Calculations on H₂O* → OH* + H* on Rh(111) already carrying 3.0 × 10¹⁴ CH₂CHCH₂/cm² (1.01 nm² cell) with harmonic transition-state theory on optB88-vdW//rev-vdW-DF2 (remark: the same calculation in rev-vdW-DF2 missed its lab check on clean surfaces' barriers) yield a log10 of the forward rate constant in s⁻¹ (200 °C) of 4.9, a log10 of the forward rate constant in s⁻¹ (300 °C) of 6.0, a log10 of the forward rate constant in s⁻¹ (400 °C) of 6.8, a log10 of the backward rate constant in s⁻¹ (300 °C, per site at unit coverages) of 6.8 and a log10 of the reaction probability per collision from the gas (300 °C, if the layer doesn't block it) of -5.2.